With r²SCAN, we obtain for KTbCr2O8 [P212121] an ε_inf of 3.46, a frequency of the lowest Γ-point optical mode of 38 cm⁻¹, a highest zone-centre vibrational frequency including the LO shift of 1036 cm⁻¹ and a mean polar phonon frequency of 97 cm⁻¹.